Ba2AuN (Pbcm) by r2SCAN+rVV10 → modulus of rigidity 17 GPa, modulus of elasticity 44 GPa
La-Mg-Pd compound LaMgPd (P-62m) by r2SCAN → modulus of rigidity 21 GPa, modulus of elasticity 56 GPa
Tm-W-Os compound Tm2WOs3 (P63/mmc), spin polarization neglected by PBE → modulus of rigidity 47 GPa, modulus of elasticity 130 GPa
VO(PO4) (P4/n) by r2SCAN+rVV10 → modulus of rigidity 52 GPa, modulus of elasticity 119 GPa
GdMo6S8 (R-3) by r2SCAN → modulus of rigidity 48 GPa, modulus of elasticity 122 GPa
palladium thallium antimonide (Pd5TlSb) (P4/mmm) by r2SCAN → modulus of rigidity 45 GPa, modulus of elasticity 123 GPa
Li4GeO4 (Cmcm) by r2SCAN → modulus of rigidity 53.8 GPa, modulus of elasticity 135 GPa
alpha-Al2O3 (R-3c) by r2SCAN+U → modulus of rigidity 165 GPa, modulus of elasticity 407 GPa; vs lab value: shear modulus 162 GPa (corundum), Young's modulus 370 GPa (ceramic, 99.5% dense)
lutetium hafnium tantalum boride (LuHfTaB6) (P-6m2) by r2SCAN → modulus of rigidity 243.1 GPa, modulus of elasticity 552 GPa
Li3TaS4 (P-43m) by r2SCAN → modulus of rigidity 7 GPa, modulus of elasticity 18 GPa
BaP2N4 (P-31m) by PBE → modulus of rigidity 62.3 GPa, modulus of elasticity 158 GPa
Pd-Zn-Al compound Pd4Zn3Al (P4/mmm) by r2SCAN → modulus of rigidity 50 GPa, modulus of elasticity 136 GPa
Zr3ZnN (Cmcm) by r2SCAN → modulus of rigidity 84 GPa, modulus of elasticity 210 GPa
perovskite-type GdRh3B by r2SCAN → modulus of rigidity 89.3 GPa, modulus of elasticity 232 GPa
strontium lead uranium oxide (SrPbU2O8) (R-3m) by r2SCAN+rVV10 → modulus of rigidity 51 GPa, modulus of elasticity 137 GPa
lutetium sulfide (Lu3S4) (Pm-3m) by PBE → modulus of rigidity 53.1 GPa, modulus of elasticity 132 GPa